First-principles data

Compound, Space group, System, Functional, Result
isolated Sr atom on free-standing monolayer 1H-MoS2 with one Re-for-Mo substitution, -, where it lands, r2SCAN+rVV10, Bader charge of Sr 1.57 e; Hirshfeld magnetic moment of Sr 0.01 μB; total magnetisation 1 μB; closest Sr–S distance 2.76 angstrom; closest Sr–Mo distance 3.50 angstrom
rhombohedral LaAlO3, -, "Sr_La–Sr_La center, charge 0, atom: Sr with 12 O at 2.58 to 2.90 Å and 2 Al at 3.23 to 3.24 Å, part of the defect", r²SCAN, ground-state partial charge on strontium from Bader analysis 1.61 e
tetragonal SrTiO3, I4/mcm, "Al on Ti's site next to Mg on Ti's site, charge -1", r²SCAN, "Sr Bader charge (mean of 3 atoms, 4.8 Å from defect centre) 1.62 e"